According to r2SCAN+rVV10, one Kr atom in glassy SiO2 (static geometry at the minimum-energy site of one simulation cell, centre 3.57 Å from the closest atom of the guest-free glass, closest contact Kr···O = 3.58 Å) (remark: a learned potential made the glass) has a highest harmonic vibrational wavenumber of the guest in the rigid glass of 30 cm-1 and a harmonic vibrational frequency of the guest's 2nd highest mode with the glass atoms frozen of 20 cm-1.